We ran rev-vdW-DF2 on Mo(N(CH3)2)4 adsorbed on Mo(110) precovered with 9.1 O per nm² (1.75 nm² cell) and found that its adsorbate net charge from Bader charge analysis is -0.07 e, its Δφ on adsorption is -1.55 eV and its harmonic ν_max of the adsorbate is 3102 1/cm.
We ran rev-vdW-DF2 on cyclo[CCCH2CH2CHCHCH2CH2](ads) on Ru(0001) and found that its adsorbate net charge from Bader charge analysis is -0.70 e, its work function change upon adsorption at one adsorbate per 1.02 nm² is -1.20 eV and its harmonic ν_max of the adsorbate is 2980 1/cm.
When HfCp(NMe2)3 adsorbed on amorphous SiO2 with 2.1 OSiMe3 and 2.1 OH per nm² (coverage 0.69 per nm², intact) is calculated with r²SCAN+rVV10 (remark: one small patch, and a learned potential made the glass; the surface is metastable, as it has a lower form), the Q_Bader(adsorbate), net is 0.01 e and the adsorption-induced vacuum level shift is 0.06 eV.